At the r²SCAN+rVV10 level, the reaction Ge-Se + HF → Ge-F + H-Se of one molecule with one Ge-Se bond in amorphous GeSe2 (at one 2.44 Å bond picked for a low transition state, with the attacked Ge bonded to 2 Se, and the leaving Se to 2 Ge at an angle of 94° to the bond, with the molecule beside it, before it reacts) (remark: a learned potential made the glass) shows a partial charge of the attacked germanium from Bader analysis of 0.71 e, a QTAIM charge of the leaving Se atom of -0.57 e, a Bader charge of the fluorine from the molecule of -0.80 e and a q_Bader(transferred H) of 0.70 e.
According to r²SCAN+rVV10, the reaction Ge-Se + H2 → Ge-H + H-Se of one molecule with one Ge-Se bond in a-GeSe (at one 2.4 Å bond picked as typical, with the attacked Ge bonded to 2 Se and 2 Ge, and the leaving Se to 2 Ge at an angle of 96° to the bond, before the molecule comes) (remark: a learned potential made the glass) has a partial charge of the attacked germanium from Bader analysis of 0.44 e and a QTAIM charge of the leaving Se atom of -0.52 e.
At the r²SCAN+rVV10 level, the reaction Ge-O + CH3OH → Ge-OCH3 + H-O of one molecule with one Ge-O bond in a-GeO2 (encounter complex before reaction at one typical 1.74 Å bond, first shell of attacked Ge: 4 O, of departing O: 2 Ge, angle at O 126°) (remark: a learned potential made the glass; other bonds change too) shows a partial charge of the attacked germanium from Bader analysis of 2.50 e, a QTAIM charge of the leaving O atom of -1.25 e, a Bader charge of the oxygen from the molecule of -1.18 e and a q_Bader(transferred H) of 0.64 e.